DFT results

the (0 1 0) Al5P4As surface [Cm] (3.9 Å thick layer) was studied in HSE06, where its surface energy per unit area equals 0.75 J m⁻².
the (0 1 0) LiVF6 surface [C2/m] (10.8 Å thick layer) was studied in r2SCAN, where its surface energy per unit area equals 0.21 J m⁻².
The (010) surface of Rh2CuAl8 [C2/m] (6.8 Å film) was studied in r²SCAN+SOC, where its surface energy per unit area equals 1.18 J m⁻².
Within r²SCAN+rVV10, the (1 1 0) TaRuFeAl surface [F-43m] (12.7 Å thick layer) (remark: doubtful: the cells may be in different spin or electronic states, so their differences needn't come from the stated change) is found to have a surface energy per unit area of 3.35 J m⁻².